(100)-oriented KNaB₂Te₂O₁₀ surface (C2) by r2SCAN meta-GGA (remark: may be polar) => surface energy per unit area 0.64 J/m^2
Rb₂C₂O₄ (dirubidium oxalate) (Pbam), (011) surface by r2SCAN meta-GGA => surface energy per unit area 0.23 J/m^2
(100)-oriented ordered W₀.₅Mo₀.₅O₃ surface (P2₁/m) by r2SCAN+U+rVV10 => surface energy per unit area 0.22 J/m^2
HgInGaSe2S2 (C2), (001) surface by r2SCAN meta-GGA => surface energy per unit area 0.43 J/m^2
Te4S5 (C2), (100) surface by r2SCAN+rVV10 => surface energy per unit area 0.21 J/m^2
(001)-oriented K₂PbSnBr₂Cl₄ surface (P2₁/c) by r2SCAN+rVV10 => surface energy per unit area 0.24 J/m^2
HfTa3Co2 (Fmm2), (111) surface, no spin by r2SCAN meta-GGA => surface energy per unit area 2.64 J/m^2
(12-32)-oriented UNF₃ surface (R-3c) by r2SCAN+rVV10 => surface energy per unit area 0.73 J/m^2
(103)-oriented Ca₄SiTe₂ surface (I-42d) by r2SCAN meta-GGA => surface energy per unit area 0.60 J/m^2
(110)-oriented ordered In₀.₄Al₀.₆P surface (Cmc2₁) by r2SCAN meta-GGA => surface energy per unit area 0.81 J/m^2
(11-20)-oriented LaNi₂Zn₃ surface (P6/mmm), without spin polarization by r2SCAN meta-GGA => surface energy per unit area 1.24 J/m^2
(0001)-oriented Sr₂IrBe surface (R3m) by r2SCAN meta-GGA => surface energy per unit area 0.30 J/m^2
(11-20)-oriented Rb₂Sc₂Te₃S surface (R3m) by r2SCAN+rVV10 => surface energy per unit area 0.48 J/m^2
(0001)-oriented Bi₁₃O₂₀ surface (R3) by r2SCAN meta-GGA => surface energy per unit area 0.46 J/m^2
LiCuGa2O4 (Pc), (012) surface by r2SCAN meta-GGA => surface energy per unit area 1.19 J/m^2
(01-11)-oriented Ni₂In₃ surface (P-3m1), without spin polarization by r2SCAN meta-GGA => surface energy per unit area 1.12 J/m^2